Calculated properties

At the r2SCAN+rVV10 level, BaBiO$_2$I (Cmcm) shows a density of 6.76 g/cm³, an energy above competing phases of -82 meV/atom and a cohesive energy of 4.45 eV/atom.